## SrIn3 (Cmcm)
r2SCAN results
Sr 4d PDOS at E_F (states/eV/Sr atom): 0.35
In 5s PDOS at E_F (states/eV/In atom): 0.073
In 5p PDOS at E_F (states/eV/In atom): 0.24

## TiAlB4 (Immm, orthorhombic)
r2SCAN results
Ti 3d PDOS at E_F (states/eV/Ti atom): 0.69
Al 3p PDOS at E_F (states/eV/Al atom): 0.029
B 2p PDOS at E_F (states/eV/B atom): 0.097

## ScMnGa5 (P4/mmm, tetragonal)
r2SCAN results
Sc 3d PDOS at E_F (states/eV/Sc atom): 0.44
Mn 3d PDOS at E_F (states/eV/Mn atom): 0.73
Ga 4s PDOS at E_F (states/eV/Ga atom): 0.038
Ga 4p PDOS at E_F (states/eV/Ga atom): 0.20

## Hf3TiC2Sb2 (P3m1)
r2SCAN results
Hf 5d PDOS at E_F (states/eV/Hf atom): 0.49
Ti 3d PDOS at E_F (states/eV/Ti atom): 1.00
C 2p PDOS at E_F (states/eV/C atom): 0.090
Sb 5s PDOS at E_F (states/eV/Sb atom): 0.025
Sb 5p PDOS at E_F (states/eV/Sb atom): 0.54

## Cu3AsSe4 (P-43m, cubic)
r2SCAN results
Cu 3d PDOS at E_F (states/eV/Cu atom): 0.27
As 4s PDOS at E_F (states/eV/As atom): 0.11
As 4p PDOS at E_F (states/eV/As atom): 0.093
Se 4p PDOS at E_F (states/eV/Se atom): 0.35

## Cr2CoPt8 (C2/m)
r2SCAN results
Cr 3d PDOS at E_F (states/eV/Cr atom): 1.06
Co 3d PDOS at E_F (states/eV/Co atom): 0.57
Pt 5d PDOS at E_F (states/eV/Pt atom): 0.80

## La2Ir3Pd2B4 (Fmmm, orthorhombic)
r2SCAN results
La 5d PDOS at E_F (states/eV/La atom): 0.63
La 4f PDOS at E_F (states/eV/La atom): 0.074
Ir 5d PDOS at E_F (states/eV/Ir atom): 0.38
Pd 4d PDOS at E_F (states/eV/Pd atom): 0.33
B 2p PDOS at E_F (states/eV/B atom): 0.17

## LuNiGe2 (Cmcm, orthorhombic)
r2SCAN results
Lu 5d PDOS at E_F (states/eV/Lu atom): 0.40
Lu 4f PDOS at E_F (states/eV/Lu atom): 0.002
Ni 3d PDOS at E_F (states/eV/Ni atom): 0.41
Ge 4s PDOS at E_F (states/eV/Ge atom): 0.055
Ge 4p PDOS at E_F (states/eV/Ge atom): 0.20